Simulation summary

Q: What does r2SCAN+rVV10 give for α-Si<sub>3</sub>N<sub>4</sub>?
A: The net moment is 0.00 μB per atom.

Task: estimate the HSE06 result for TiV<sub>3</sub>O<sub>9</sub> (#12) (remark: the magnetic order is undecided).
Answer: net moment 0.08 μB per atom